Formula, Symmetry, Theory, Remark, Fröhlich effective mass for holes [mₑ], Electron Fröhlich mass [mₑ]
9R perovskite barium metasilicate, -, DFT (r2SCAN), -, 2.0, 0.44
2-manganese tetraphosphide, -, DFT (r2SCAN), -, 1.4, 1.3
scheelite-type barium molybdate(VI), -, DFT (r2SCAN), -, 4.3, 3.0
tetragonal BiAl2Sb, I-42d, DFT (r2SCAN), -, 0.40, 0.062
Sc2Se3, Fddd, DFT (r2SCAN), -, 0.47, 0.51
high-temperature clinoenstatite (MgSiO3), C2/c, DFT (r2SCAN), -, 4.3, 0.45
Mg3CdTe4, P-43m, DFT (r2SCAN), -, 0.92, 0.19
CuBe2GaTe4, I-42m, DFT (r2SCAN), -, 0.40, 0.35
orthorhombic RhAsS, Pca21, DFT (r2SCAN), -, 0.52, 0.56
monoclinic AuAgP3, C2/m, DFT (r2SCAN), "By 300 K the gap moves by over half of itself, which is too much for a theory of second order", 0.40, 0.35
tetragonal strontium titanium oxide, -, DFT (r2SCAN), -, 2.0, 0.87
monoclinic hafnium trisulphide, P21/m, DFT (r2SCAN), -, 0.89, 0.95
rhombohedral ordered Mg0.5Zn0.5Te0.5Se0.5, R3m, DFT (r2SCAN), -, 0.61, 0.16
Mg2(BO3)F, Pnma, DFT (r2SCAN), -, 12, 0.47
tetragonal AlZn2AgTe4, I-42m, DFT (r2SCAN), -, 0.43, 0.13
alpha-silver gallate, -, DFT (r2SCAN), -, 1.4, 0.37